Simulation summary

HLE17 gives AgSbH₄F₂ in I4/mmm, no. 139 a mean density of states in a window of roughly ±0.4 eV centred on E_F of 0.070 states/eV per atom. r²SCAN gives a neutral Mg-site vacancy (V(Mg)) (site 2 of 2) in ordered Mg₀.₇₅Hg₀.₂₅S in Cmmm, no. 65 (32-atom supercell) a mean radial displacement of the defect's first coordination shell (positive outward) of 0.149 Å and a displacement d_max of the most displaced host atom of 0.264 Å. r²SCAN predicts that Au2AgSn4 in R-3m has a mean density of states in a window of roughly ±0.4 eV centred on E_F of 0.381 states/eV per atom. HSE predicts that S substituting for N (next to 3 Ta and 3 Ti) in Ti3TaAl2N2 in P3m1 (1 in 8) has an energy of substitution of 3.15 eV. HSE gives Ba2MnO4 in I4/mmm (remark: not the ground state; doubtful: it includes the strain energy of another functional's geometry) an E_f of -2.36 eV per atom. r²SCAN predicts that a neutral Rh-site vacancy (V(Rh)) in FeIr₂Rh in Pmm2, no. 25 (32-atom supercell, elemental reference states) (remark: not the ground state; doubtful) has an E_f of 2.09 eV. WC predicts that Ti-site Mo (Mo(Ti)) in Ti₃Zn₃N in Fd3̄m, no. 227 (substituted fraction x = 1/12) has a mean density of states in a window of roughly ±0.4 eV centred on E_F of 0.650 states/eV per atom. rVV10 gives ZrBrCl in P2₁/m, no. 11 a G_VRH of 18.72 GPa, an aggregate Young's modulus Y (VRH) of 47.30 GPa and a Poisson's ratio (Voigt–Reuss–Hill average) of 0.263.